First-principles data

1. CCoTi in P6̄2m, No. 189: r²SCAN nearest neighbours (Co–C) 2.09 Å, nearest neighbours (Ti–C) 2.31 Å
2. NaCl-type promethium nitride: r²SCAN nearest neighbours (Pm–N) 2.55 Å
3. Ge₃In₂Sr₂ in C2/m, No. 12: r²SCAN shear modulus 26.9 GPa, Young's modulus 67.2 GPa, Poisson ratio 0.25, density 5.35 g/cm³, hydrostatic bulk modulus 44.3 GPa, universal anisotropy index 0.30
4. Ag₂BaIn₄Pt in R3̄m, No. 166: r²SCAN colour CIELAB (L*) 83, colour CIELAB (a*) 1, colour CIELAB (b*) 4, colour CIELAB (C*) 4
5. Ag₂SnZn in P4/mmm, No. 123: r²SCAN volume 18 Å³/atom
6. Ba2SrAu6 in P6/mmm: r²SCAN mean Bader charge (Ba) 1.37 e, mean Bader charge (Sr) 1.49 e, mean Bader charge (Au) -0.71 e
7. C11H12N4O in P-1: r²SCAN+rVV10 electrons per atom (filled shells, C 2p) 2.7, band centre from the valence band top (filled shells, C 2p) -5.09 eV, electrons per atom (filled shells, H 1s) 0.7, band centre from the valence band top (filled shells, H 1s) -6.12 eV, electrons per atom (filled shells, O 2p) 4.7, band centre from the valence band top (filled shells, O 2p) -3.19 eV
8. CoGe₃Nd in I4mm, No. 107: r²SCAN plasma frequency 3.48 eV, rms Fermi velocity 4.98 ×10⁵ m/s, resistivity times mean free path 21.3 ×10⁻¹⁶ Ω m², lowest plasma frequency 3.43 eV, highest plasma frequency 3.50 eV, resistivity times mean free path along best axis 19.3 ×10⁻¹⁶ Ω m²
9. Ca2PtO4 in Pbca: r²SCAN shifted to the HSE06 gap theoretical onset above band gap 0.20 eV, onset of direct absorption at 10 per μm 3.19 eV, direct absorption at 589 nm 0.00 per μm, efficiency of an ideal solar cell 0.5 μm thick by direct absorption 9.6 %
10. IrBr₃ (iridium(III) bromide) in P3̄1m, No. 162: r²SCAN+rVV10 shifted to the HSE06 gap refractive index at 589 nm (across c) 2.56, refractive index at 589 nm (along c) 2.31
11. Mn₉O₁₆Zn₃ in P4̄m2, No. 115: r²SCAN+U hole mass (in the ab plane) 8.1 m_e, hole mass (along c) 1.7 m_e
12. C₆H₁₈N₄O₇S₂ in P1̄, No. 2: r²SCAN+rVV10 electrons per atom (filled shells, N 2p) 2.7, band centre from the valence band top (filled shells, N 2p) -5.84 eV, electrons per atom (filled shells, S 3p) 1.4, band centre from the valence band top (filled shells, S 3p) -7.79 eV